Calculated properties

| formula | symmetry | functional | remark | enthalpy of formation [eV atom⁻¹] |
|---|---|---|---|---|
| Al2Rh | P4/mmm | r2SCAN | - | -0.76 |
| Sc6CdB2Sb | P4/mmm | PET-OMAD-S (machine-learned potential) | - | -0.47 |
| Fe3CoPt4Ag4 | Pmm2 | PBEsol | doubtful: it includes the strain energy of another functional's geometry | 0.12 |
| Zn3SSeTe | P3m1 | LDA | - | -0.51 |
| SnHfGe2 | P-4m2 | PBEsol | - | 0.34 |
| ordered Ta0.8Nb0.2C | I4/mmm | LDA | doubtful: it includes the strain energy of another functional's geometry | -0.66 |
| Co2NiSi6 | P-3m1 | LAK | doubtful: it includes the strain energy of another functional's geometry | -0.21 |
| La2ScAlO6 | Fm-3m | PBEsol | - | -3.45 |
| ordered Mg0.5Zn0.5Cl2 | C2/m | MACE-MPA-0+D3(BJ) (machine-learned potential) | - | -1.69 |
| Cu3Mn | Pmmm | r2SCAN | not the ground state; doubtful: it includes the strain energy of another functional's geometry | 0.01 |
| Zn7SeSTe5 | Cm | PET-MAD-S 1.6 (machine-learned potential) | - | -0.67 |
| TaSn2Te6 | P-3m1 | PET-OMat-S (machine-learned potential) | doubtful: it includes the strain energy of another functional's geometry | -0.12 |